Computed values

PBEsol predicts that a (10-11)-oriented surface of rhombohedral OsPt4 (R-3m) (t_film = 4.8 Å) has an average nearest-neighbor distance ⟨dNN⟩ of 2.551 Å, a separation of the film's two opposite outermost atomic planes of 3.040 Å and a minimum interatomic distance of 2.523 Å.
PBEsol gives a (10-10)-oriented surface of hexagonal InAlO3 (P6_3/mmc) (t_film = 5.6 Å) an average nearest-neighbor distance ⟨dNN⟩ of 1.900 Å, a separation of the film's two opposite outermost atomic planes of 4.657 Å and a minimum interatomic distance of 1.752 Å.
PBE gives a (0001)-oriented surface of beta-Ge3N4 (t_film = 4.7 Å) an average nearest-neighbor distance ⟨dNN⟩ of 1.800 Å, a separation of the film's two opposite outermost atomic planes of 3.825 Å and a minimum interatomic distance of 1.743 Å.
r2SCAN predicts that a (11-20)-oriented surface of wurtzite MgSe (t_film = 6.3 Å) has an average nearest-neighbor distance ⟨dNN⟩ of 2.515 Å, a separation of the film's two opposite outermost atomic planes of 4.450 Å and a minimum interatomic distance of 2.491 Å.
PBE predicts that a (100)-oriented surface of rutile HfO2 (t_film = 4.9 Å) has an average nearest-neighbor distance ⟨dNN⟩ of 1.979 Å, a separation of the film's two opposite outermost atomic planes of 4.342 Å and a minimum interatomic distance of 1.973 Å.
PBEsol gives a (11-20) film of MgZnSe2 (about 8 Å thick ({110} on the underlying cubic axes), with O for the outermost Se) an average nearest-neighbor distance ⟨dNN⟩ of 2.179 Å, a z_max − z_min of the atomic positions of 6.048 Å and a distance from a substituted site to the nearest host atom in the film of 1.912 Å.
r2SCAN+rVV10 predicts that a sheet of TaMoSe4 (Cm) (5 layers) has an average nearest-neighbor distance ⟨dNN⟩ of 2.552 Å, a z_max − z_min of the atomic positions of 29.06 Å and a mean interlayer d-spacing of 6.431 Å.
r2SCAN gives the (11-20) surface of delafossite CuGaO2 (R-3m) (8.9 Å film) an average nearest-neighbor distance ⟨dNN⟩ of 1.863 Å, a separation of the film's two opposite outermost atomic planes of 7.486 Å and a minimum interatomic distance of 1.828 Å.
rev-vdW-DF2 predicts that an isolated sheet of 3R-NbS2 (2 monolayers) has an average nearest-neighbor distance ⟨dNN⟩ of 2.477 Å, a z_max − z_min of the atomic positions of 9.185 Å and a mean interlayer d-spacing of 6.049 Å.
PBEsol predicts that the (010) surface of AlBN2 (Pmc21) (15.0 Å film) has an average nearest-neighbor distance ⟨dNN⟩ of 1.657 Å, a separation of the film's two opposite outermost atomic planes of 13.19 Å and a minimum interatomic distance of 1.556 Å.
PBE+D3(BJ) predicts that an isolated sheet of rhombohedral TaAsBr (R3m) (4 monolayers) has an average nearest-neighbor distance ⟨dNN⟩ of 2.603 Å, a z_max − z_min of the atomic positions of 22.38 Å and a mean interlayer d-spacing of 6.310 Å.
PBEsol predicts that a (010)-oriented surface of monoclinic ordered GeS0.5Te0.5 (Cm) (t_film = 13.9 Å) has an average nearest-neighbor distance ⟨dNN⟩ of 2.535 Å, a separation of the film's two opposite outermost atomic planes of 12.18 Å and a minimum interatomic distance of 2.338 Å.
r2SCAN gives a (010)-oriented surface of monoclinic Al2Se3 (Cc) (t_film = 10.0 Å) an average nearest-neighbor distance ⟨dNN⟩ of 2.363 Å, a separation of the film's two opposite outermost atomic planes of 8.554 Å and a minimum interatomic distance of 2.314 Å.
PBEsol gives a (010)-oriented surface of orthorhombic ordered Hf0.5Ti1.5N (Amm2) (t_film = 7.0 Å) an average nearest-neighbor distance ⟨dNN⟩ of 2.052 Å, a separation of the film's two opposite outermost atomic planes of 5.986 Å and a minimum interatomic distance of 1.984 Å.
PBEsol predicts that a (100)-oriented surface of α-Nb2C (Pnma) (t_film = 21.7 Å) has an average nearest-neighbor distance ⟨dNN⟩ of 2.148 Å, a separation of the film's two opposite outermost atomic planes of 20.29 Å and a minimum interatomic distance of 2.076 Å.
PBE predicts that a (11-20)-oriented slab of CaAl2Si2 (thickness ≈ 8 Å, Sr substituted for the outermost Ca) has an average nearest-neighbor distance ⟨dNN⟩ of 2.588 Å, a z_max − z_min of the atomic positions of 6.576 Å and a distance from a substituted site to the nearest host atom in the film of 3.075 Å.